DFT results

formula & symmetry & system & theory & remark & result \\
\hline
reaction TaI$_{5}$* → TaI$_{4}$* + I* on Al-terminated Al$_{3}$Ta(110) precovered with 7.2 CH$_{3}$ per nm² & - & 1.4 nm² surface supercell & optB88-vdW//rev-vdW-DF2 & the same calculation in rev-vdW-DF2 missed its lab check on clean surfaces' barriers; the layer has a lower arrangement that the search missed; the layer rearranges into a higher form than its reference, and a lower one may exist; only an estimate, as no saddle converged; it binds differently on the clean surface & energy of the transition state less that on the clean surface, both relative to the gas 1.99 eV \\
[SiO$_{2}$(OH)$_{2}$]²⁻ + C$_{6}$H$_{6}$O$_{3}$ ⇌ [SiO$_{2}$(C$_{6}$H$_{5}$O$_{3}$)(OH)]²⁻ + H$_{2}$O in water & - & ligand, in any protonation state: maltolate & r2SCAN-D4/SMD//B3LYP-D4 with no outer waters & not checked against measurements, and ωB97M-V/SMD's mean absolute error on binding constants is 9.3 log units & log10 of the equilibrium constant at 25 °C -2.0 \\
wurtzite aluminium nitride & P6$_{3}$mc & ($\mathrm{Si_{Al}}$ + $\mathrm{V_{Al}}$) complex, charge 0, spin 1, about C1 symmetry, nucleus: Si with 4 N at 1.69 to 1.80 Å, part of the defect, 5.01 Å from the atom with the most spin & DD-PBE0 on HSE06 geometries & the isotropic part lacks core polarization & isotropic ²⁹Si hyperfine coupling a 0.70 MHz; axial ²⁹Si hyperfine coupling b (A∥ = a + 2b) -0.20 MHz \\
diamond-cubic Ge & Fd-3m & Co on Ge's site, at the measured lattice, charge -2, spin 3/2, about Td symmetry, nucleus: Ge with 4 Ge at 2.45 to 2.46 Å, 8.01 Å from the atom with the most spin, mean of 12 alike & PBEsol on HSE06 geometries & - & net spin on the atom (in its Voronoi cell) 0.011 electrons \\
oxygen vacancy with incorporated hydrogen near the interface between amorphous HfO$_{2}$ and the amorphous SiO$_{2}$ beneath it & - & at a depth of 5.5 Å in amorphous SiO$_{2}$ from interface 1 & TASK & one site in one model; the passivant doesn't stay bonded at the defect; its depth differs with its charge; the same calculation in HSE06 missed its lab check & transition level above valence band of amorphous HfO2 (+1/-1) 3.42 eV \\
divanadium nitride & P$\bar{3}$1m & vacancy-mediated migration of zinc, occupying the V lattice site, associated with a missing V atom & r2SCAN & not checked against measurements; a structure wasn't relaxed in its final electronic state & solute-vacancy binding energy (positive if they attract) 0.19 eV \\
indium gallium oxide (amorphous, 1 In per 5 Ga) & - & O atom (bonded to 3 Ga; 3.43 Å from the defect) at interstitial H (charge -1; as a hydroxyl; nearest metals Ga at 2.6 Å, In at 2.7 Å, Ga at 2.8 Å, Ga at 3.1 Å and Ga at 3.2 Å) & r2SCAN & such values missed their lab check; a learned potential made the glass; metals trap two of the electrons, and in HSE06 such forms are almost never as stable as charge +1; includes a lasting rearrangement of the glass & quadrupole coupling C_Q of ¹⁷O 6.30 MHz; field-gradient asymmetry η 0.13 \\
hydroxylated (0001) surface of α-Al$_{2}$O$_{3}$ at a bridging OH coverage of 15.3 nm⁻² & - & band of the bend of OH bonded to Hf (one mode per cell) at the reacting site after the step O-H* + O-Hf(OH)3* → (O)2Hf(OH)2* + H2O (earlier: HfCl4 binds at O-H and loses Cl as HCl, then H2O replaces the grafted group's Cl with OH, releasing HCl (three times)), 1.4 nm² supercell & PBEsol & such values missed their lab check in r2SCAN+rVV10; the product may have lower forms & harmonic wavenumber 429 cm-1 \\